* monoclinic Bi<sub>35</sub>CdIn<sub>35</sub>O in Pm, (001) face: the study of a molecule's splitting in DFT (r2SCAN, on a path from the gas that only a learned potential relaxed) (remark: on the second side of (001)) r²SCAN barrier height E<sub>b</sub> for dissociative chemisorption of gaseous H<sub>2</sub>O 0.00 eV
* monoclinic As<sub>2</sub>CsKSi in C2/m: r2SCAN+rVV10 formation energy from the elements -0.59 eV per atom
* cubic barium hydride (BaH<sub>2</sub>) in Fm-3m: derived from a search for surface states (r2SCAN) surface-to-bulk band gap ratio (semilocal DFT) 100 %
* trigonal B<sub>8</sub>Ba<sub>23</sub>GeO<sub>24</sub>Sb<sub>8</sub> in P3m1: r²SCAN magnetization M 0.00 μ_B/atom